Simulation summary

[AM05] CdZnO2 (P3m1): energy difference ΔE with respect to the P4/mmm phase = -106.7 meV per atom
[TPSS] CsCl-type TaRu (remark: doubtful: it includes the strain energy of another functional's geometry): energy difference ΔE with respect to the P4/mmm phase = 32.32 meV per atom
[DFT (r2SCAN)] AlIn (Pm3̄m, #221) (remark: doubtful): energy difference ΔE with respect to the P4/mmm phase = 55.72 meV per atom
[MACE-MPA-0 (machine-learned potential)] Sr₂ZrTiO₆ (P4mm, #99): energy difference ΔE with respect to the P4/mmm phase = -5.77 meV per atom
[PW91] Mg₃ZnO₄ (Cmmm, #65) (remark: doubtful: it includes the strain energy of another functional's geometry): energy difference ΔE with respect to the P4/mmm phase = -1.24 meV per atom
[PET-OMat-S (machine-learned potential)] AgIn (R3̄m, #166): energy difference ΔE with respect to the P4/mmm phase = -4.86 meV per atom
[MACE-MPA-0 (machine-learned potential)] wurtzite indium arsenide: energy difference ΔE with respect to the P4/mmm phase = -410.3 meV per atom
[SevenNet-l3i5 (machine-learned potential)] Ca₂ZrTiO₆ (Amm2, #38) (remark: doubtful: it relaxed to a cell whose proportions differ from the given one's by over 8%): energy difference ΔE with respect to the P4/mmm phase = -59.09 meV per atom